Simulation summary

formula & system & method & transition-state C–H bond length for the bond being broken [Å] & TS imaginary mode frequency with a frozen slab (absolute value) [cm-1] & net adsorbate charge at the transition state from Bader analysis [e] & ZPE correction to Ea,fwd [eV] \\
\hline
dissociation of adsorbed CH₃CH₂OH into adsorbed CH₂CH₂OH and H on PF₃-precovered Rh(111) (3.0 PF₃ per nm²) & 1.01 nm² surface supercell & rev-vdW-DF2 & 1.52 & 892 & 0.07 & -0.16 \\